Simulation summary

| crystal | symmetry | case | functional | remark | result |
|---|---|---|---|---|---|
| Cd4HgSTe4 | R3m | (11-20) surface, 4.5 Å film | HSE06 hybrid DFT | - | calculated band gap E_g 2.59 eV |
| NiSnSb | Pmn2₁ | - | PBEsol+DMFT | - | max. long-lived d moment (PM state) 0.025 μ_B; largest equal-time local magnetic moment of any d shell 0.966 μ_B |
| DySe | - | (001) film, about 12 Å thick | r2SCAN meta-GGA | doubtful: the cells may be in different spin or electronic states, so their differences needn't come from the stated change | magnetic moment 2.27 μ_B/atom |
| Co₃NiAl₃ | R3m | substitutional Ru impurity at the Co site (Ru_Co) (site 1 of 3), 16.7% Ru | PBEsol+DMFT | - | max. long-lived d moment (PM state) 0.773 μ_B; largest equal-time local magnetic moment of any d shell 1.567 μ_B |